W/o-Hf0.5Zr0.5O2/W stack in short circuit ((001)-oriented Pca2_1 film, (110)-oriented metal), 8 cation planes thick, ordered alloy, bcc W strained to fit the film, abrupt single-domain model, polarization counted from cubic fluorite, with Sr in place of all the outermost cations and 1 O removed for each outermost cation at its top interface / LDA on r²SCAN+rVV10 geometries (remark: not checked against measurements; an energy is sensitive to the k-mesh) / ΔE (P_up state minus P_down state) -0.02 J m⁻²
gas-phase reaction [ZnMeCl]2 → 2 ZnMeCl / a collision-limit estimate on PBE0-D3(BJ) (remark: not checked against measurements) / log10 k_∞ (s⁻¹), upper bound, 200 °C 9.2 / log10 k_∞ (s⁻¹), upper bound, 300 °C 10.5 / log10 k_∞ (s⁻¹), upper bound, 400 °C 11.4
HI* → H* + I* on C2H5-precovered Ru(0001) (5.9 C2H5/nm²), 1.02 nm² cell / optB88-vdW//rev-vdW-DF2 (remark: not checked against measurements) / surface reaction energy ΔE, each adsorbate in its own cell -1.99 eV
reaction Ta((CH3)3CN)(HN(CH3)2)(N(CH3)2)(NH)* → Ta((CH3)3CN)(N(CH3)2)(NH)* + HN(CH3)2* on N-terminated ε-TaN(10-11) / optB88-vdW//rev-vdW-DF2 (remark: the same calculation in rev-vdW-DF2 missed its lab check; only an estimate, as no saddle converged) / forward activation barrier from the adsorbed reactant 0.71 eV
one additional O atom incorporated in an amorphous Cu50Zr50 matrix, in one cell, at the highest saddle of the easiest endless path, with nearby atoms Zr 1.98, Zr 2.03, Zr 2.05 Å away / DFT (r2SCAN) (remark: a learned potential made the glass) / imaginary wavenumber of O with the host held fixed, lowest of its three modes 221 cm⁻¹ / intermediate of the three vibrational eigenfrequencies of the O atom in a static host 508 cm⁻¹ / highest of the three O vibrational frequencies with host atoms fixed 553 cm⁻¹
4H-SiC, complex of Al substituting for Si and vanadium substituting for Si, 4H polytype, charge -1, spin 1/2, on the hexagonal site of Si and the quasi-cubic site of Si, about Cs symmetry, nucleus: Al with 4 C at 1.97 to 2.00 Å, part of the defect, 3.09 Å from the atom with the most spin / PBEsol on HSE06 geometries / ²⁷Al nuclear quadrupole coupling constant (NQCC) 3.42 MHz / N↑ − N↓ in the atom's Voronoi cell -0.002 electrons
the reaction CH3CH(CH3)OH* → CH3C(CH3)OH* + H* on Mo(110) precovered with 3.6 PF3 per nm², 1.12 nm² cell / rev-vdW-DF2 (remark: this method missed its lab check on clean surfaces' barriers; any barrier to entering the layer is left out) / transition-state energy referenced to the vapour-phase reactant -0.41 eV
HfO2 in the orthorhombic Pbcn structure with 6.25% Sc on the cation sublattice and 1.56% charge-compensating vacancies on the O sublattice, clamped to the polar phase's (001) plane at -2% biaxial strain, in its own lowest orientation, one quasi-random Hf30Sc2O63 cell / r²SCAN+rVV10 (remark: not checked against measurements) / calculated electronic band gap (counting any defect levels) 4.20 eV
reaction Ir(MeCp)(cod)* + O* → Ir(MeCp)* + cyclo[CH(O)CH2CH2CHCHCH2CH2CH]* on Ir(111) precovered with 7.4 O per nm², 1.61 nm² cell, cod: 1,5-cyclooctadiene / r²SCAN+rVV10//rev-vdW-DF2 (remark: the same calculation in rev-vdW-DF2 missed its lab check on clean surfaces' barriers; the clean surface's value is doubtful; DFT didn't follow the whole path; it binds differently on the clean surface; the clean surface's cell may differ in width) / TS energy shift, covered minus clean surface, gas-referenced 1.33 eV
hydroxylated α-cristobalite SiO2(101) (single silanols, 4.9 OH/nm²), band of the Si-O stretch of OH bonded to Hf and Si (one mode per cell) at the reacting site after the step O-HfI3* + NH3 → O-HfI2(NH2)* + HI (earlier: HfI4 binds at O-H and loses I as HI), 1.6 nm² cell / rev-vdW-DF2 (remark: the product may have lower forms) / mean length of the bonds involved in the stretch 1.686 Å
hydrogen-passivated Si(100)-2×1 surface with one H bonded to each dimer Si atom, reaction Si-H* + Ti(C5Me5)(OMe)3 → Si-Ti(C5Me5)(OMe)2* + MeOH (ligand exchange on a hydrogen-ended surface), 1.18 nm² cell / RPBE//r²SCAN+rVV10 (remark: not checked against measurements) / reactant adsorption energy (negative if bound) 0.69 eV / net energy change from isolated reactants to isolated products 1.63 eV / E(separated products) − E(separated reactants) at the best site found 1.54 eV / relative energy of the adsorbed product state before desorption (separated reactants = 0) 2.29 eV / volatile by-product desorption energy -0.67 eV
hexagonal Os (P63/mmc), (10-10) surface plane, 16.6 Å slab, relaxed in the 1×1 cell, cut between atomic planes 1.58 Å apart / DFT (r2SCAN) (remark: r2SCAN probably overstates the clean faces' magnetism) / work function Φ 5.06 eV; vs observed: work function = 5.34 eV (single crystal, (10-10) face)
cubic C (Fd-3m), nearest-neighbor Sn_C–C_i pair, charge -1, Cs symmetry, local vibrational mode: the 2nd highest of 5 found about its light atoms / HSE06 at r²SCAN's lattice (remark: the defect has a further local mode, which wasn't calculated) / harmonic vibrational frequency 1660 cm⁻¹
wurtzite AlN (P63mc), interstitial N, net spin 0 μB at charge +3 and 1 μB at charge +2 / hybrid DFT (HSE06) (remark: the carrier changes its orbital on the way; from an extrapolated curve; such barriers missed their lab check, and real ones can be far lower) / classical barrier to hole trapping by the defect in charge state +2, from configuration-coordinate curves 0.35 eV
amorphous phase of InGaZnO4 (270 K/ps quench), In atom (with a share of the trapped electrons; neighbours O at 2.11, 2.11 and 2.19 Å; nearest metal Ga at 2.62 Å; 1.33 Å from the defect) at an O vacancy with one H 2.7 Å away (charge -1; as H on metal; the missing O was bonded to 1 In, 1 Ga and 1 Zn; the metals nearest to the vacant site are In at 1.3 Å, Ga at 1.6 Å, Zn at 2.7 Å, In at 3.1 Å and Ga at 3.4 Å) / DFT (r2SCAN) (remark: a learned potential made the glass; metals trap two of the electrons, and in HSE06 such forms are almost never as stable as charge +1) / s-electron gain inside the atomic sphere vs. the same atom with no defect 0.13
SnSSe(S-Sn-Se)/ZrSe2 in AbC BcA stacking, SnSSe on top and its atoms listed from the bottom, sites lettered from the bottom, anions in capitals, strained to a common lattice / rev-vdW-DF2 (remark: not checked against measurements; rough, as the gap is nearly or fully closed; sensitive to the choice of valence shells) / ΔE relative to AbC AbC stacking 28.45 meV per unit cell / van der Waals gap (distance between facing atomic planes) 3.040 Å